With r²SCAN+rVV10, we obtain for CsHSO₄ (caesium hydrogen sulfate) [P2₁] a magnetic moment of 0.00 μB per atom. Calculations on V₃O₇ (trivanadium heptaoxide) [Cc] with r²SCAN+U yield a magnetic moment of 0.10 μB per atom. With r2SCAN meta-GGA, we obtain for FeNbMoO₇ [P6₃] a magnetic moment of 0.00 μB per atom. Calculations on Ta₄VGeC₄ [P3m1] with r2SCAN meta-GGA yield a magnetic moment of 0.00 μB per atom. With r2SCAN meta-GGA, we obtain for TiCrSi [P-62m] a magnetic moment of 0.43 μB per atom. Calculations on MgGaSe₂Br [P6₃mc] with r²SCAN+rVV10 yield a magnetic moment of 0.00 μB per atom. With r²SCAN+U, we obtain for RbZrVF₇ [Cmcm] a magnetic moment of 0.00 μB per atom. Calculations on Rb₃NbO₂(O₂)₂ [P1] with r2SCAN meta-GGA yield a magnetic moment of 0.00 μB per atom. With r2SCAN meta-GGA, we obtain for LaRh₂Si [Cmcm] a magnetic moment of 0.00 μB per atom. Calculations on Na₂Ca₃Sb₄ [P2₁/c] with DFT (PBEsol) yield a magnetic moment of 0.00 μB per atom. With r²SCAN+rVV10, we obtain for CoSeI [Pmmn] (remark: the magnetic order is undecided) a magnetic moment of 0.03 μB per atom. Calculations on RbCdBr₃ (rubidium cadmium tribromide) [I4/mcm] with r2SCAN meta-GGA yield a magnetic moment of 0.00 μB per atom.